Simulation summary

tetragonal BaO2 (I4/mmm)
functional: DD-r2SCANH with spin-orbit coupling
calculated band gap: 5.27 eV